Formula & Symmetry & System & Functional & Result \\
\hline
SrCaSb4 & P-1 & - & DFT (r2SCAN) & density of states within about 0.4 eV of the Fermi level 0.261 states/eV per atom \\
Pt2Mg2Ca & I4/mmm & - & r²SCAN+SOC & density of states within about 0.4 eV of the Fermi level 0.332 states/eV per atom \\
TiTa2Si3C6 & P3m1 & +3.6% [0001]/[11-20] shear strain & r²SCAN+SOC & density of states within about 0.4 eV of the Fermi level 0.284 states/eV per atom; energy relative to the unstrained cell 2.752 meV/atom; shear stress 2.017 GPa \\
Hf8Ga2SiGe & P422 & - & TPSS & density of states within about 0.4 eV of the Fermi level 0.786 states/eV per atom \\
TaNb2S6 & Cm & - & rVV10 & density of states within about 0.4 eV of the Fermi level 0.709 states/eV per atom; shear modulus (Hill average) 26.67 GPa; Young's modulus (Hill average) 68.38 GPa; highest zone-centre vibration of the computed cell 376.3 cm⁻¹; energy of mixing from TaS2 and NbS2 in the R3m structure -0.998 meV/atom; Poisson's ratio (Hill average) 0.282 \\
AlMo2Ti3 & P4/mmm & - & HSEsol & density of states within about 0.4 eV of the Fermi level 0.699 states/eV per atom \\
V4CoTiHf2Ge4 & Amm2 & - & hybrid DFT (HSE06) & density of states within about 0.4 eV of the Fermi level 0.463 states/eV per atom \\
NbRh2Sn & I4/mmm & - & WC & density of states within about 0.4 eV of the Fermi level 0.676 states/eV per atom \\